Simulation summary

clean Si(001)-2×1, gain peak (mostly the Si-H stretch of SiH bonded to C and two Si) in the infrared difference spectrum (after less before, reacting groups only, field normal to the surface, 20 cm-1 line width) of the step SiH2Cl2(g) → SiHCl2* + H* (at the two atoms of one dimer (bare Si and bare C)), 2.4 nm² cell
functional: r2SCAN+rVV10
remark: the product may have lower forms
ω_harm: 2168 1/cm

Ge–H bond scission in GeF3-H by F⁻(aq), 3 further explicit waters, etchant at 1 mol/L, associative path
functional: ωB97M-V/SMD//B3LYP-D4
remark: this method missed its lab check; the change with temperature is unreliable; ωB97M-V's barriers for Ge and SiGe are far above those from measured etch rates
largest free energy barrier at 80 °C measured from the reactants or any preceding on- or off-pathway minimum: 96.7 kJ mol⁻¹
log10 of the Eyring rate constant per bond (s⁻¹) at 80 °C and 1 M etchant: -1.4

P42/nmc-phase HfO2 whose cation sites are 3.12% Mg and whose O sites are 1.56% vacant, the vacancies compensating the dopant, clamped to the polar phase's (001) plane at 0% biaxial strain, in its own lowest orientation, one quasi-random Hf31MgO63 cell
functional: r2SCAN+rVV10
remark: the tetragonal cell is distorted, and is tetragonal only on average; the atoms moved further after the cell was relaxed, which leaves some stress
⟨Z*⟩ of Mg: 2.26 e
⟨Z*⟩ of Hf: 5.18 e
⟨Z*⟩ of O: -2.59 e

aqueous conversion of [Ce(HO2)2(OH)(H2O)4] (roughly square antiprismatic, doublet, ligand bound by 2 O and 1 OH, protonated at O and coordinated O) to [Ce(HO2)2(OH)(H2O)2] (pentagonal bipyramidal, doublet, ligand bound by 2 O and 2 OH, protonated at coordinated O ×2), balanced by liquid water; ligand, in any protonation state: peroxide
functional: r2SCAN-D4/SMD//B3LYP-D4 with no outer waters
remark: not checked against measurements; Ce's f orbital was held fixed, which can move it by several kJ/mol
ΔG°(25 °C): -17.9 kJ mol⁻¹

bulk MgCl2 (space group R-3m), etch reaction MgCl2(s) + 2 N2H4(g) → MgCl2(N2H4)2(g)
functional: ωB97M-V//r2SCAN+rVV10
remark: only r2SCAN+rVV10 has a lab check's verdict
net reaction energy per atom removed: 0.03 eV

amorphous gallium-zinc oxide (1:5 Ga:Zn), Zn atom (bonded to 4 O; 3.21 Å from the defect) at interstitial H (charge -1; as H on metal; nearest metals Zn at 1.6 Å, Zn at 1.7 Å, Zn at 3.2 Å, Zn at 3.2 Å and Zn at 3.2 Å)
functional: LAK on r2SCAN geometries
remark: such values missed their lab check; a learned potential made the glass; usually not the lowest form at this charge
nuclear quadrupole coupling constant C_Q of ⁶⁷Zn: 19.5 MHz

the reaction Rh(CH3)(PF3)2* → Rh(PF3)2* + CH3* on Rh(111)
functional: harmonic transition-state theory on optB88-vdW//rev-vdW-DF2
remark: the same calculation in rev-vdW-DF2 missed its lab check on barriers; DFT didn't follow the whole path
log10 kf(200 °C) in s⁻¹: 10.4
log10 kf(300 °C) in s⁻¹: 10.8
log10 kf(400 °C) in s⁻¹: 11.0
lg(k_rev/s⁻¹) at 300 °C, site-normalised, unit coverages: 10.8

thermal ALD of TiAl on Al-terminated γ-TiAl(110) from Ti(CH3CH(CH3)O)4, then Al(N(CH3)2)3, then H2, doses: 10 Pa for 2 s then 100 Pa for 10 s then 100 Pa for 10 s, with 5 s purges
functional: a mean-field microkinetic model on rev-vdW-DF2 (worse than guessing on published processes)
remark: this model missed its lab check; the model has no sink for the precursor's carbon, so any that stays limits growth; saturation is unsure, as dense layers rebuild the surface; no growth of TiAl, with solid TiC favoured; that may be false, as this functional puts deposition too far uphill
net Al deposition per ALD cycle at 100 °C: 0.00 atoms/nm²
net Ti deposition per ALD cycle at 100 °C: 0.00 atoms/nm²

zinc-blende SiGe (space group F-43m), vacancy of Si next to interstitial H, an ordered alloy, charge +1, C3v symmetry, atom: the defect's H, with 1 Ge as neighbours
functional: r²SCAN
remark: a nearby empty level may soften the modes too much; the cell may be too small
largest wavenumber from the one-atom partial Hessian (rest of the lattice frozen): 1974 1/cm
Einstein wavenumber along the intermediate principal axis (all other atoms fixed): 529 1/cm
lowest principal Einstein frequency of the atom with the rest of the lattice held fixed: 521 1/cm

interstitial O in amorphous In-Zn oxide (In:Zn = 1:3), at a site where it rests at charge 0 as a peroxide ion, with O bonded to Zn at 1.98 Å, Zn at 2.04 Å, Zn at 2.42 Å, and O bonded to Zn at 1.98 Å, Zn at 2.04 Å
functional: HISS
remark: a learned potential made the glass; not checked against measurements, and a related check on crystals missed; a single hole may be bound too weakly; one site in one model
effective correlation energy U: -2.15 eV

a-InGaZnO4 (cooling rate 270 K/ps), O atom (bonded to 2 In and 1 Ga; 2.74 Å from the defect) at an O vacancy holding one H (charge -1; as H on metal; the missing O was bonded to 2 In and 2 Ga; nearest metals Ga at 2.1 Å, In at 2.4 Å, Ga at 2.4 Å, In at 2.8 Å and In at 3.2 Å)
functional: r²SCAN
remark: such values missed their lab check; a learned potential made the glass; it may ionize in a larger cell; metals trap two of the electrons, and in HSE06 such forms are almost never as stable as charge +1; includes a lasting rearrangement of the glass
NQCC C_Q for ¹⁷O: 4.86 MHz
EFG asymmetry parameter η: 0.61

orthorhombic titanium disilicide (space group #63), interstitial O, most stable site, O next to 2 Si and 2 Ti
functional: r²SCAN
ħω_min of the three O normal modes (frozen host): 44 meV
ħω_2 of O in the frozen host (ω1 ≤ ω2 ≤ ω3): 65 meV
highest O vibrational frequency ħω in the rigid-lattice approximation: 79 meV

the gas-phase dissociation RuCp(CO)2 → Ru(CO)2 + Cp
functional: PBE0-D3(BJ)//ωB97X-D3(BJ)
remark: not checked against measurements
bond strength (BDE, 0 K): 4.06 eV

self-trapped holes (a peroxide at charge +2) in amorphous Ga-Zn oxide (Ga:Zn = 1:1), on atoms within a few Å of an O site at the top of the valence band, originally bonded to Zn at 1.90 Å, Zn at 1.91 Å, Zn at 1.93 Å, Fermi level at the conduction band minimum, against the perfect film
functional: HISS
remark: a learned potential made the glass; not checked against measurements, and a related check on crystals missed; a single hole may be bound too weakly; one site in one model
E^f (q = +1): 2.96 eV

In,Ta-codoped polar orthorhombic ZrO2 (Pca2₁) with 12.5% In and 12.5% Ta on the cation sites, stress-free, one quasi-random Zr24In4Ta4O64 cell, single domain, axis 1 the long one and 3 along the polarization as counted from fluorite
functional: r2SCAN+rVV10
remark: not checked against measurements
stiffness coefficient C11: 324 GPa
stiffness coefficient C22: 373 GPa
stiffness coefficient C33: 359 GPa
stiffness coefficient C23: 123 GPa
stiffness coefficient C13: 90 GPa
stiffness coefficient C12: 128 GPa

tetragonal tantalum arsenide (space group #109), unsupported (100) film with a thickness of 0.69 nm, made, 4 atomic layers
functional: RPBE on rescaled r2SCAN geometries
remark: not checked against measurements
energy per atom relative to the bulk crystal at 0 K: 0.633 eV atom⁻¹
excess energy normalized by the nominal surface area at 0 K: 1.97 J m⁻²

BCC Mo(110)/BCC Mo(110) contact with a cubic (B1) TiN(001) interlayer 4 atomic layers thick, listed from the bottom up, matched at 7:5:7 surface cells, strained by up to 2.6%, each crystal's close-packed rows turned from the last one's by 9° then 9°
functional: LAK + Landauer transport
remark: the same calculation in r2SCAN missed its lab check on sharp joins of pure metals; an idealized interface
RA: 1.78 fΩ m²
mean electron reflectivity: 67.7 %
area-normalised Landauer conductance, G/A: 0.3795 ×10¹⁵ S/m²

gaseous SnF2(OH)2
functional: PBE0-D3(BJ)
Sn-L bond length (L bound through F): 1.901 Å
Sn-L bond length (L bound through O): 1.924 Å
IAO net atomic charge on the central tin atom: 2.05 e
QTAIM atomic charge q(Sn) at the central atom: 2.59 e

monoclinic hafnium dioxide, interstitial Li, charge 0, spin 1/2, about C1 symmetry, nucleus: Hf with 7 O at 2.05 to 2.26 Å, 5.62 Å from the atom with the most spin
functional: HSE06
remark: hardly checked against measurements for such a metal; this charge is never the stable one; the orbital term is left out, and may be large; the isotropic part lacks core polarization
isotropic hyperfine coupling constant of ¹⁷⁷Hf: 17.0 MHz
¹⁷⁷Hf dipolar HFC A_dip (A∥ = A_iso + 2A_dip): -0.42 MHz

TiN (space group Fm-3m), in compression along [110], other stresses relaxed
functional: RPBE
σ_true (compression positive) at compressive strain ε = 0.8%: 3.48 GPa
σ_true (compression positive) at compressive strain ε = 2%: 8.95 GPa
σ_true (compression positive) at compressive strain ε = 4%: 18.5 GPa
σ_true (compression positive) at compressive strain ε = 6%: 28.6 GPa
σ_true (compression positive) at compressive strain ε = 8%: 40.0 GPa
σ_true (compression positive) at compressive strain ε = 10%: 53.1 GPa

Ru (0001), bare, reaction RuO4 → RuO4* (between the inhibitors) at a full inhibitor layer of CF3COOH (bound by CF3COOH → C2O2F3* + ½ H2; 6.3 per nm²), 1.57 nm² cell
functional: r2SCAN+rVV10
remark: not checked against measurements; the inhibitors move aside, over an unknown barrier; the top may be a constrained point on the way into the layer
ETS − E(separated reactants): 2.27 eV
ΔE‡ (from the adsorbed state): 2.56 eV

4H-silicon carbide, interstitial N, with the pure elements as reservoirs
functional: HSE06
remark: a lower state may be missing; not checked against measurements
formation energy for EF in the middle of the band gap: 4.06 eV
preferred defect charge q with the electron chemical potential at mid-gap: 0.00 e
formation energy at the VBM for charge state +2: 3.03 eV
formation energy at the VBM for charge state +1: 3.14 eV
formation energy at the VBM for charge state 0: 4.06 eV
formation energy at the VBM for charge state -1: 6.11 eV

second transition state for cleavage of the Si–N bond in the SiCN cluster model Si(OH)3-N(CH3)2 by HF2⁻ in water, 3 further explicit waters, etchant at 1 mol/L, associative path; at this point: Si-N breaks and H transfer
functional: B3LYP-D4/C-PCM
d(Si–N) for the bond to the leaving group: 2.829 Å
magnitude of the unstable-mode frequency: 54 1/cm

amorphous indium-gallium oxide (2:1 In:Ga), O atom (bonded to 3 In and 1 Ga; 3.69 Å from the defect) at an O vacancy holding two H (charge +2; as one H on metal and a hydroxyl; the missing O was bonded to 4 In; nearest metals In at 2.1 Å, In at 2.2 Å, In at 2.3 Å, In at 2.6 Å and In at 3.6 Å)
functional: LAK on r2SCAN geometries
remark: such values missed their lab check; a learned potential made the glass
NQCC C_Q for ¹⁷O: -1.49 MHz

dried amorphous SiO2, with strained, exposed Si and 1.4 free OH per nm², Al atom (bonded to 2 C, and to O of the surface) of intact adsorbed AlMe3, coverage 0.69 per nm²
functional: PBEsol ΔSCF on r2SCAN+rVV10 geometries
remark: its lab check passed, but had no case like this; one small patch, and a learned potential made the glass; the surface is metastable, as it has a lower form; partly dissociated, with a bond stretched by over 18%; its calibration, in a metal, may not carry over; at best metastable, as a reacted form is lower
aluminum 2p3/2 ionisation energy referred to the adsorbate-free surface's vacuum level after calibration against a single measured line: 80.09 eV

wurtzite AlN (space group P63mc), Ga on Al's site next to interstitial H, charge -1, atom: N with 3 Al at 1.85 to 1.92 Å and 1 Ga at 1.94 Å, 1.9 Å from the defect
functional: r2SCAN ΔSCF
remark: such values missed their lab check
N 1s core-level shift relative to the perfect crystal: -0.61 eV
initial-state term of ΔEB(N 1s) (defective minus perfect crystal): -0.43 eV
final-state term of the N 1s CLS (referenced to the defect-free bulk): -0.18 eV

the gas-phase ion-pair formation e⁻ + Y(MeCp) → Y⁺ + MeCp⁻ + e⁻
functional: r2SCAN-D4//ωB97X-D3(BJ)
remark: not checked against measurements; a ground state's spin is unsure
thermodynamic threshold (T = 0 K): 8.26 eV

a stack of HfO2 on Ge(001), interface 2, the lower (001) face of Ge against HfO2
functional: HISS
remark: one small model of the interface; the same calculation in HSE06 missed its lab check
height of the Ge valence band maximum above that of amorphous HfO2: 2.10 eV
conduction band edge offset between Ge and amorphous HfO2 (positive when the Ge edge is lower): 3.33 eV

reaction GaBr3(C2H4)⁺(g) → GaBr2(C2H4)(g) + Br⁺(g)
functional: ωB97M-V//ωB97X-D3(BJ)
remark: not checked against measurements
dissociation energy at 0 K: 5.56 eV

isolated neutral Mn–Rb atom pair, lowest electronic state found, relative to the separate atoms
functional: scalar-relativistic MP2
remark: not checked against measurements
pair interaction energy at an interatomic distance of 0.8 Å: 306.8 eV
pair interaction energy at an interatomic distance of 0.9 Å: 184.5 eV
pair interaction energy at an interatomic distance of 1 Å: 117.1 eV
pair interaction energy at an interatomic distance of 1.1 Å: 74.76 eV
pair interaction energy at an interatomic distance of 1.2 Å: 48.61 eV
pair interaction energy at an interatomic distance of 1.3 Å: 31.82 eV

otherwise clean GaN(11-20), reaction NH3(g) + H* → NH2* + H2(g) (exchange with a surface group; the molecule's H atom bonds to the surface group's H atom, and the rest of the molecule stays on the surface) at a surface Ga atom, 1.14 nm² cell
functional: RPBE//r2SCAN+rVV10
remark: not checked against measurements
adsorption energy of the reactant before it reacts (negative values mean binding): -1.22 eV
energy of the separated products relative to the separated reactants: 0.10 eV
pre-desorption reaction energy, from separated reactants to adsorbed products: 0.30 eV
E_des of the gaseous product: -0.19 eV

excess nitrogen atom in a-Ta2N, mean over cells, no tunneling
functional: r2SCAN + harmonic transition-state theory
remark: not checked against measurements; exchange with the host's own atoms wasn't searched, and may be easier; for H in metallic glasses such barriers are mostly above the measured ones; a learned potential made the glass; may be off by several orders of magnitude
log10 of the diffusion coefficient in m²/s at 25 °C: -42.7
log10 of the diffusion coefficient in m²/s at 100 °C: -35.4
log10 of the diffusion coefficient in m²/s at 400 °C: -22.5